Formula, Space group, Case, Theory, Remark, Result
triclinic Pd₅S₂ (palladium sulfide), #2, "Mn dopant on a Pd site (10-fold site), 1 in 20", DFT (LDA), "doubtful: the average over energy may be far from the value at the Fermi level itself, and can even change the other way", DOS within ~0.4 eV of E_F 0.587 states/eV per atom
tetragonal La₂Pd₅Ge₂ (lanthanum palladium germanide), #123, "neutral antisite Pd on the Ge sublattice, 36-atom cell", DFT-HSE06, -, DOS within ~0.4 eV of E_F 0.335 states/eV per atom
tetragonal Sc₂BiO (scandium bismuth oxide), #129, -, DFT-PBEsol, -, DOS within ~0.4 eV of E_F 0.445 states/eV per atom
monoclinic TaW₃S₃Se₅, #8, "neutral antisite Ta on the W sublattice (next to 1 S and 5 Se), 24-atom cell", r²SCAN+rVV10, -, DOS within ~0.4 eV of E_F 0.407 states/eV per atom
1T-niobium diselenide, -, "Re dopant on a Nb site, 1 in 9", rVV10, -, DOS within ~0.4 eV of E_F 0.428 states/eV per atom
rock-salt GaTe, Fm-3m, "Bi substituting for Ga, 1 in 27", HISS, doubtful, DOS within ~0.4 eV of E_F 0.428 states/eV per atom
Nb₂TiSe₆ (niobium titanium selenide), -, "P dopant on a Se site (next to 1 Nb and 2 Ti) in a sheet, 1 in 18", r²SCAN-L, -, DOS within ~0.4 eV of E_F 0.491 states/eV per atom
La5InTe4, I4/m, "neutral In interstitial, 30-atom cell", DFT-PBEsol, -, DOS within ~0.4 eV of E_F 0.589 states/eV per atom
tetragonal intermetallic W₂Ir₉Pd, #123, "Cu dopant on a Pd site, 1 in 4", DFT-PBEsol, -, DOS within ~0.4 eV of E_F 0.654 states/eV per atom
orthorhombic Ba₂F₅ (barium fluoride), #72, -, DFT (LDA), -, DOS within ~0.4 eV of E_F 0.990 states/eV per atom
orthorhombic intermetallic CrFeIr₂, #25, "Mo dopant on a Cr site, 1 in 8", DFT-r2SCAN, doubtful, DOS within ~0.4 eV of E_F 0.721 states/eV per atom; spin polarisation of the electronic states near the Fermi level -14.37 %; total magnetization of the cell 9.171 μB; largest on-site spin moment 3.093 μB
rhombohedral intermetallic Mg₄Au₃Cu, #166, "neutral antisite Mg on the Cu sublattice, 32-atom cell", DFT-HSE06, -, DOS within ~0.4 eV of E_F 0.256 states/eV per atom
hexagonal Pt₂B (platinum boride), #194, "F dopant on a B site, 1 in 8", DFT-PBEsol, -, DOS within ~0.4 eV of E_F 0.466 states/eV per atom
monoclinic Hf₃Co₄Ge₄ (hafnium cobalt germanide), #12, "W dopant on a Hf site (6-fold site), 1 in 9", optB88-vdW, -, DOS within ~0.4 eV of E_F 0.669 states/eV per atom
CsCo2Se2, I4/mmm, "Br substituting for Se, 1 in 10", DFT-r2SCAN, -, DOS within ~0.4 eV of E_F 0.235 states/eV per atom; spin polarisation of the electronic states near the Fermi level -85.76 %; total magnetization of the cell 24 μB; largest on-site spin moment 2.214 μB
rhombohedral tungsten diboride (WB₂), #166, "Ti dopant on a W site, 12.5% Ti", OFR2, -, DOS within ~0.4 eV of E_F 0.267 states/eV per atom
monoclinic intermetallic Pt₅Ag₃, #8, -, GAM, -, DOS within ~0.4 eV of E_F 0.773 states/eV per atom
tetragonal intermetallic MgTiTa, #129, -, DFT-r2SCAN, -, DOS within ~0.4 eV of E_F 0.905 states/eV per atom
trigonal intermetallic Mg₃IrZn₈, #156, -, vdW-DF, -, DOS within ~0.4 eV of E_F 0.262 states/eV per atom
trigonal Zr₆PtGe₂ (zirconium platinum germanide), #157, "neutral Zr-site vacancy (4-fold site), 27-atom cell", HISS, -, DOS within ~0.4 eV of E_F 0.674 states/eV per atom
orthorhombic Ta₃NbP₄ (tantalum niobium phosphide), #25, "neutral P-site vacancy (site 3 of 4), 32-atom cell", DFT-r2SCAN, -, DOS within ~0.4 eV of E_F 0.273 states/eV per atom
tetragonal RuIrO₄ (ruthenium iridium oxide), #109, "neutral interstitial H, 24-atom cell", OFR2, -, DOS within ~0.4 eV of E_F 0.456 states/eV per atom
Pt2PdAl, P4/mbm, -, DFT (LDA), -, DOS within ~0.4 eV of E_F 0.620 states/eV per atom
monoclinic HfTi₂MoC₂N₂, #5, -, DFT-r2SCAN, -, DOS within ~0.4 eV of E_F 0.345 states/eV per atom; ΔH_mix relative to Ti₃MoC₂N₂ (Imm2) and Hf₃MoC₂N₂ (Imm2) 27.15 meV/atom